DFT results

With HSEsol+SOC, we obtain for HfNbV2C4 in P2/m a N(E) within ~0.2 eV of EF of 0.352 states/eV per atom.
With DFT (LDA), we obtain for hexagonal W3N in P6322, #182 a N(E) within ~0.2 eV of EF of 0.532 states/eV per atom.
With mBEEF, we obtain for PtAg2In in I-4m2 a N(E) within ~0.2 eV of EF of 0.323 states/eV per atom and an average Fermi velocity of 10.90 10⁵ m/s.
With DFT (LDA), we obtain for Co4Ni in Immm (+1.2% biaxial strain in the (100) plane) a N(E) within ~0.2 eV of EF of 1.207 states/eV per atom, a spin polarization near the Fermi level of -72.30 % and a largest atomic spin magnetic moment of 1.613 μ_B.
Calculations on orthorhombic ordered Hf0.5Zr0.5Pd in Pmmm, #47 (on the lattice of HfZrAu2) with DFT-PBEsol yield a N(E) within ~0.2 eV of EF of 1.007 states/eV per atom, an average Fermi velocity of 4.280 10⁵ m/s and an orientationally averaged ρλ figure of merit of 7.525 10⁻¹⁶ Ω m².
With DFT (LDA), we obtain for TiSnTaS6 in P3m1 a N(E) within ~0.2 eV of EF of 0.295 states/eV per atom.
With HSE03, we obtain for AgCuMn2O4 in P-6m2 (remark: not the ground state) a N(E) within ~0.2 eV of EF of 0.216 states/eV per atom, a spin polarization near the Fermi level of 100 % and a largest atomic spin magnetic moment of 3.790 μ_B.
With DFT-HSE06, we obtain for Ba2PtAl2 in R-3m a N(E) within ~0.2 eV of EF of 0.975 states/eV per atom, an elastic tensor component C11 of 92.26 GPa, an elastic tensor component C12 of 35.60 GPa, an elastic tensor component C13 of 2.02 GPa, an elastic tensor component C33 of 33.25 GPa and an elastic tensor component C44 of -7.99 GPa.